When the Ta-N pair (TaZr–NO) in monoclinic O2Zr in P2_1/c, #14 (charge +1, spin 1/2, on the O site with 3 Zr at a mean 2.09 Å, about C1 symmetry, nucleus: Zr with 6 O at 2.03 to 2.26 Å and 1 N at 2.25 Å, 2.25 Å from the atom with the most spin) is calculated with DFT-HSE06 (remark: hardly checked against measurements for such a metal; this charge is never the stable one; the isotropic part is numerically unsure by about 3 MHz; the isotropic part lacks core polarization), the isotropic component of the ⁹¹Zr hyperfine tensor is 8.47 MHz. We ran PBEsol on HSE06 geometries on the vacancy-W pair (VHf–WHf) in HfO4Zr in Pc, #7 (polar orthorhombic phase, Hf and Zr in alternate (001) planes, charge -3, spin 1/2, about C1 symmetry, nucleus: Zr with 7 O at 2.04 to 2.27 Å, 3.49 Å from the atom with the most spin) (remark: hardly checked against measurements for such a metal; the isotropic part is numerically unsure by about 3 MHz; the isotropic part lacks core polarization) and found that its isotropic component of the ⁹¹Zr hyperfine tensor is -7.22 MHz.